Simulation summary

Calculations on K4IBrCl2F4 (Amm2) (under biaxial strain of -4.5% in the (001) plane, other dimensions fixed) with r2SCAN yield a mean distance to the nearest neighbour of 2.416 Å, a shortest distance from Cl to its first shell of neighbours of 2.217 Å and a longest distance from Cl to its first shell of neighbours of 2.591 Å.
Calculations on Pt3Ca2Sb (R-3m) with PBEsol yield a density of states within about 0.2 eV of the Fermi level of 0.430 states/eV per atom, a shear modulus (Hill average) of 55.95 GPa, a Young's modulus (Hill average) of 146.1 GPa, an elastic constant C11 of 213.4 GPa, an elastic constant C12 of 73.30 GPa and an elastic constant C13 of 83.39 GPa.
With r2SCAN+D4, we obtain for AlGa3PSb3 (Cm) (ε_biax = +2% in the (010) plane) an energy relative to the unstrained cell of 8.715 meV/atom and a mean in-plane stress, positive in tension of 2.592 GPa.
With revTPSS, we obtain for Al4InAs2Sb3 (Cm) (remark: doubtful: it includes the strain energy of another functional's geometry) a formation energy of -0.19 eV per atom.